First-principles data

1. hexagonal AlPd2Y [P63/mmc], at 9 GPa: optB86b-vdW density of states within about 0.2 eV of the Fermi level 0.533 states/eV per atom